DFT results

Experiment gives KBr (phase not stated) a band gap of 7.4 eV (from Wannier series limit, n=1 and 2 lines, optical exciton series). Within WC+SOC, KBr in Pm-3m is found to have a computed electronic band gap of 3.99 eV.
TlCr$_2$ in No. 139 ((001)-plane biaxial strain: +1.5%) was studied in r2SCAN, where its computed electronic band gap equals 0.00 eV.
Within HSE06, a 2D form of ordered Sn$_{0.5}$Si$_{0.5}$S$_{0.5}$Se$_{1.5}$ (biaxial in-plane strain ε = +2.4%) is found to have a computed electronic band gap of 0.74 eV.
Within r²SCAN+rVV10, W3PtS2Se6 in P3m1 is found to have a computed electronic band gap of 0.00 eV.
ScGaBN$_3$ in No. 156 (in the GaAlBN$_3$ lattice) was studied in PBEsol0, where its computed electronic band gap equals 4.46 eV.
ferrous fluoride in No. 136 was studied in HSE06, where its computed electronic band gap equals 3.69 eV.
Mn3Al in I4/mmm was studied in r2SCAN, where its computed electronic band gap equals 0.00 eV.
HgCd$_2$Se$_3$ in No. 156 was studied in LDA, where its computed electronic band gap equals 0.00 eV.
Within PBE, NiCoIrSi$_6$ in No. 107 ((001)-plane biaxial strain: +3%) is found to have a computed electronic band gap of 0.00 eV.
Within LDA, CdCaGeP$_2$ in No. 186 (+1% uniaxial deformation along [11-20]) is found to have a computed electronic band gap of 0.00 eV.
Al$_4$CuRu in No. 123 (applied [100]–[001] shear of +6.75%) was studied in LDA, where its computed electronic band gap equals 0.00 eV.
Within PBE0@PBE, ordered In$_{1.5}$Ga$_{0.5}$O$_3$ in No. 146 is found to have a computed electronic band gap of 3.33 eV.
AlGaBN$_3$ in No. 156 was studied in HSE06, where its computed electronic band gap equals 4.12 eV.
Within HSEsol, ordered Hf$_{0.5}$Zr$_{0.5}$GeO$_4$ in No. 115 is found to have a computed electronic band gap of 4.71 eV.
Within vdW-DF-cx, ordered Mg$_{0.5}$Zn$_{0.5}$Te in No. 160 is found to have a computed electronic band gap of 1.40 eV.
LiSbTe2 in P-3m1 (-3% uniaxial strain along [0001]) was studied in r2SCAN, where its computed electronic band gap equals 0.73 eV.